Simulation summary

| crystal | system | method | remark | principal ²⁷Al hyperfine coupling of smallest magnitude [MHz] | ²⁷Al principal hyperfine constant A_ii (middle in magnitude) [MHz] | aluminum-27 A-tensor principal value with the largest magnitude [MHz] |
|---|---|---|---|---|---|---|
| w-AlN | pair made of aluminum-site beryllium and the nitrogen vacancy, charge +1, spin 1/2, about Cs symmetry, nucleus: Al with 3 N at 1.84 to 1.85 Å, with the most spin, mean of 2 alike | hybrid DFT (HSE06) | the isotropic part lacks core polarization | 75.8 | 76.3 | 123 |